DFT results

[r²SCAN] cubic GaAs, (331) surface (remark: may be polar): surface energy γ = 1.0 J m⁻² [experiment: GaAs (F-43m): surface energy = 0.73 J/m² (single crystal, (110) face, indentation bend fracture)]
[r²SCAN+DMFT at 600 K, paramagnetic] Na₂CoSe₂ (space group Ibam), double counting: following, kelvin: 600: calculated paramagnetic-phase band gap from dynamical mean-field theory = 3.0 eV, DMFT long-time local moment along one axis in the paramagnetic state, maximum over sites = 2.79 μB, highest DMFT-calculated instantaneous local moment along the quantization axis = 2.83 μB
[r²SCAN] CdInPS (space group R3m): net spin moment = 0.0 μB/atom
[PBEsol+DMFT at 600 K with a fixed double counting, paramagnetic] Ti₄TaRe (space group C2/m): calculated paramagnetic-phase band gap from dynamical mean-field theory = 0.0 eV, m*/m_DFT from DMFT = 1.10, DMFT Sommerfeld coefficient per mole of formula units = 16.7 mJ/(mol K²), instantaneous on-site magnetic moment m_inst (DMFT) = 1.644 μB, long-lived local magnetic moment (DMFT) = 0.20 μB